r²SCAN run on WN in Pm-3m, Bi interstitial migration (remark: not checked against measurements; a lower path may be missing) finished: Em (3D) = 4.21 eV, highest saddle-point energy along the Bi diffusion path relative to bulk Bi = 11.55 eV, diffusion barrier between interstitial sites, excluding paths that rest on a host atom's site = 4.19 eV